With r2SCAN+rVV10, we obtain for a single Mg adatom at a type-A step edge (square microfacet) of Ag(111) a distance to the nearest Ag atom at the step's foot of 2.73 Å, a net Bader charge at the bottom of the step of 1.26 e and a magnitude of the Hirshfeld-partitioned spin moment at the step foot of 0.00 μ_B.